DFT (PBEsol) predicts that Mg3Ni20B6 in Fm-3m has a modulus of rigidity (G) of 96 GPa and a modulus of elasticity of 250 GPa.
r²SCAN with the gap of G₀W₀@r²SCAN, with independent particles gives MgTaVCoIr2Sb3 in Cm (gap: G0W0, wavelength: 365, period: 100, width: 30, height: 150) a film refractive index at 365 nm of 3.50 and an extinction coefficient κ of the film at a wavelength of 365 nm of 2.51.
DFT (PBEsol) predicts that LiCa2AlSi2 in Ibam has a formation energy of -0.5 eV per atom.
r²SCAN+rVV10 predicts that NiNb4Te4 in Pbam has a spin polarization P of the electric current (P < 0 for minority spin) of 0.00 % and a plasma frequency anisotropy ωp,max/ωp,mid of 5.0.
HSE06 hybrid DFT gives TlErSe2 in R-3m (remark: without spin-orbit coupling) a hole density-of-states effective mass (HSE06) of 0.29 m₀, a conduction-band DOS effective mass from HSE06 of 2.41 m₀, a Nv*K* for holes (HSE06) of 1.2, a smallest eigenvalue of the HSE06 hole effective mass tensor of 0.14 m₀, a HSE06-calculated hole mass mh along the highest-mass direction of 0.44 m₀ and a minimum vertical separation between the two highest valence bands near the VBM (HSE06) of 1.14 eV.
r2SCAN meta-GGA predicts that BiMgAlS4 in P4/nnc has a formation energy of -0.9 eV per atom.
r²SCAN+rVV10 gives GeSb(20-1) in C2/m a surface energy of 0.2 J m⁻².
r2SCAN meta-GGA gives CaIrAl4As2 in R-3m a modulus of rigidity (G) of 55 GPa and a modulus of elasticity of 135 GPa.
r²SCAN+rVV10 gives the (10-11) surface of Ti3Fe4SiTe2 in P3m1 (no spin) (remark: may be polar) a surface energy of 2.4 J m⁻².
r2SCAN meta-GGA predicts that PtBe4Al(111) in F-43m has a surface energy of 1.5 J m⁻².
anisotropic Eliashberg theory in r²SCAN predicts that Nb5Si3 in I4/mcm has a r2SCAN superconducting critical temperature from the anisotropic Eliashberg equations with any spin–orbit coupling (SOC) correction applied of 1.5 K.
r²SCAN+rVV10 predicts that Bi6TaO12 in R-3 has a magnetization M of 0.0 μ_B/atom.
r²SCAN+rVV10 gives Ag3Ge5P6 in I-43m a formation energy of -0.1 eV per atom.
r2SCAN meta-GGA gives half-Heusler MnNiSb in F-43m a ρ of 7.65 g/cm3, an energy relative to the most stable decomposition products of -120 meV/atom, a cohesive energy of the solid of 3.86 eV per atom and a N(EF) of 0.29 per eV per atom. As measured, it has a density of 7530 kg/m³ (C1_b half-Heusler).
r²SCAN+U, of the electrons alone, at long wavelengths predicts that V2Mo3O14 in P1 has a refr. index of 2.328 and a birefringence Δn of 0.531.
r2SCAN meta-GGA predicts that YMgGa6 in P4/mmm has a calculated band gap of 0.0 eV.
r²SCAN+U gives ScTaO4 in Cmmm a modulus of rigidity (G) of 102 GPa and a modulus of elasticity of 263 GPa.
HSE06 hybrid DFT predicts that BaY4Ge3Si2O17 in P21/m has a calculated band gap of 5.7 eV.
r2SCAN meta-GGA predicts that LiMo2N3 in P63/mmc has a ρ of 6.96 g/cm3, an energy relative to the most stable decomposition products of 26 meV/atom, a cohesive energy of the solid of 5.30 eV per atom and a N(EF) of 0.21 per eV per atom.
ensemble Monte Carlo (on r²SCAN's valleys corrected by HSE06) predicts that SrCdSn2O6 in R-3 (bands: hse06, direction: fastest, kelvin: 300, field: 300, length: 50) (remark: still rising where the simulation ends) has an electron peak velocity v_peak of 2.26 10⁷ cm/s.
TASK gives InGa2Se4 in Imm2 a calculated band gap of 2.2 eV.
HSE06 hybrid DFT gives ZrSnO4 in P2/c a calculated smallest direct gap of 5.42 eV.
r2SCAN meta-GGA predicts that MoGe2 in P6222 has a ρ of 8.88 g/cm3, an energy relative to the most stable decomposition products of 93 meV/atom, a cohesive energy of the solid of 4.51 eV per atom and a N(EF) of 0.07 per eV per atom. As measured, MoGe2 (β, MoSi2 type, I4/mmm) has a density of 8.91 g/cm³ (X-ray).
r²SCAN+rVV10 predicts that YCo4Sn3Sb9 in R3 (temperature: 300) has a κL along the highest-κ direction at room temperature (r2SCAN, BTE) of 0.86 W/(m·K), an average lattice thermal conductivity κL at room temperature without isotope scattering (Boltzmann transport equation, r2SCAN) of 0.85 W/(m·K), a four-phonon (4ph) share of scattering among the phonons responsible for heat transport at room temperature from the Peierls–Boltzmann equation in r2SCAN of 22.2 %, a r2SCAN BTE mean free path Λ50 at 50% thermal conductivity accumulation at room temperature of 4.3 nm, a κL along a at room temperature (BTE, r2SCAN) of 0.86 W/(m·K) and a component of the lattice thermal conductivity tensor along b at room temperature (DFT-r2SCAN, BTE) of 0.86 W/(m·K).